First-principles data

Calculations on Si on Hf's site next to Sn on Hf's site in monoclinic HfO2 [P21/c] (charge +1, spin 1/2, about C1 symmetry, nucleus: Sn with 6 O at 1.99 to 2.11 Å, part of the defect, 4.86 Å from the atom with the most spin) with PBEsol on HSE06 geometries yield an atomic spin population (Voronoi partitioning) of 0.000 electrons.